Computed values

SiMe3Cl adsorbed on Ir(111), with a quarter layer of O in fcc hollows (2×2), adsorbed without dissociation, 0.98/nm² | rev-vdW-DF2 (remark: at best metastable, as a reacted form is lower in r2SCAN+rVV10) | shortest Cl-Ir bond length between adsorbate and surface: 2.56 Å